{"formula": "baddeleyite (zirconium dioxide)", "case": "(Nb_Zr–La_Zr) defect complex, charge +1, spin 1/2, about C1 symmetry, nucleus: Zr with 7 O at 2.03 to 2.26 Å, 2.26 Å from the atom with the most spin", "xc": "HSE06", "remark": "a lower, rearranged state exists; the isotropic part lacks core polarization", "Zr-91 spin-dipolar hyperfine constant A_dip (A∥ = A_iso + 2A_dip) [MHz]": 0.21}